1. Σ9 (771)/(-5-57)[1-10] asymmetric tilt grain boundary in rock-salt TiN: PBEsol + Landauer transport (remark: the same calculation in r2SCAN missed its lab check on pure metals' clean boundaries; a lower structure may exist) area-specific resistance 1.37 fΩ m², mean reflection coefficient for electrons arriving from the (771) grain 63.2 %, mean reflection coefficient for electrons arriving from the (-5-57) grain 64.5 %, Landauer conductance per unit area 0.4646 ×10¹⁵ S/m²
2. loss of one I atom from adsorbed CH3I to the Rh(111) surface, leaving CH3* and I*: harmonic transition-state theory on RPBE//rev-vdW-DF2 log10(kf/s⁻¹) at 200 °C 6.9, log10(kf/s⁻¹) at 300 °C 7.9, log10(kf/s⁻¹) at 400 °C 8.5, lg(k_rev/s⁻¹) at 300 °C, site-normalised, unit coverages -1.0, log10 of the reactive sticking coefficient at 300 °C -4.8
3. an isolated pair of neutral B and Cr atoms, lowest electronic state found, head-on collision, by centre-of-mass energy: scalar-relativistic ωB97M-V (remark: not checked against measurements) distance of closest approach r0 at E = 1000 eV 0.310 Å, distance of closest approach r0 at E = 3000 eV 0.1877 Å
4. monoclinic HfO2 in P21/c, interstitial Ru, net spin 0 μB at charge 0 and 1 μB at charge -1, in a metastable form at charge 0: HSE (remark: one charge is never the lowest (negative U)) (-/0) level relative to the valence band maximum 4.46 eV, (-/0) level's depth below the conduction band minimum 1.26 eV
5. alpha-MoTe2, tin-on-tellurium substitution: r2SCAN+rVV10 with HSE06 band edges zero-phonon transition energy for hole capture by the q = -1 defect 0.64 eV, reorganisation energy λ for hole capture by a centre of charge -1 0.18 eV, mean phonon energy ħω for hole capture at q = -1 11 meV, lower limit of the Huang-Rhys parameter for hole capture at q = -1 17.5, classical barrier for nonradiative hole capture in charge state -1 0.29 eV, PL band width W(300 K) for hole capture by the -1 state 0.23 eV
6. rutile SnO2 in P42/mnm, magnesium-on-tin substitution, ground-state configuration in each charge state: HSE (remark: not checked against measurements) lowest principal value of the elastic dipole tensor for q = -2, EF = E_VBM (positive = expansive) 0.3 eV, intermediate principal value of the force dipole tensor (elastic dipole, positive for dilation of the crystal) in the -2 charge state, EF at the valence band top 1.0 eV, highest elastic dipole principal value for the defect with charge -2, Fermi level at the top of the valence band (expansion positive) 5.3 eV
7. interstitial N at the metastable form of the Σ5 (310)[001] symmetric tilt grain boundary in θ-CuAl2, one solute per 0.91 nm² of boundary area: RPBE (remark: not checked against measurements; a lower structure may exist) Rice-Wang change in work of separation per solute atom, solute at its most stable site on either fracture surface (negative if embrittling) 0.00 eV
8. subsurface interstitial F under the Ir(111) surface, 1.7 F atoms/nm², most stable site 2.15 to 4.3 Å deep: r2SCAN+rVV10 on rescaled rev-vdW-DF2 geometries (remark: the same calculation in rev-vdW-DF2 missed its lab check on pure metals) energy change on inserting one F atom into the solid from gaseous HF with evolution of ½ H2 gas (negative if energy is released) 6.62 eV, energy with respect to surface-adsorbed F 6.46 eV